Calculations on the (100) surface of IrPtGe2 in Pmn21 (7.4 Å film) with r2SCAN+rVV10 yield a density of states within about 0.2 eV of the Fermi energy of 0.515 states/eV per atom.
With LDA, we obtain for a (100) slab of MnP (~8 Å thick) a density of states within about 0.2 eV of the Fermi energy of 0.766 states/eV per atom, a spin polarization ratio near the Fermi energy of -12.86 % and a maximum site-projected spin moment of 2.579 Bohr magnetons.
Calculations on the (110) surface of fcc Ca in Fm-3m (17.4 Å film) with WC yield a density of states within about 0.2 eV of the Fermi energy of 1.368 states/eV per atom.
With PBE, we obtain for the (11-20) surface of TaNbN2 in P-6m2 (7.4 Å film) a density of states within about 0.2 eV of the Fermi energy of 0.459 states/eV per atom.